{"compound": "boron monophosphide", "space_group": "P6₃/mmc", "method": "optB88-vdW", "lowest optical-branch frequency at the BZ center (negative for an imaginary mode) [1/cm]": -42.17}
{"compound": "cotunnite HfO2", "space_group": "Pnma", "system": "at 3 GPa", "method": "PBE", "lowest optical-branch frequency at the BZ center (negative for an imaginary mode) [1/cm]": 80.57, "relative permittivity εr (electronic contribution, averaged over directions)": 5.653, "direction-averaged n(0)": 2.377, "expt.": "HfO2 (phase not stated) at ambient pressure: electronic permittivity 4 (refractive index squared), refractive index 1.95 (infrared)"}
{"compound": "rhombohedral Sb", "space_group": "R-3m", "system": "+2% biaxial strain in the (0001) plane, other dimensions held", "method": "CHGNet 0.3.0 (machine-learned potential)", "lowest optical-branch frequency at the BZ center (negative for an imaginary mode) [1/cm]": 71.35}
{"compound": "Ge3Si", "space_group": "P3m1", "system": "+1.8% shear strain between [1-100] and [0001]", "method": "PBE", "lowest optical-branch frequency at the BZ center (negative for an imaginary mode) [1/cm]": 62.52}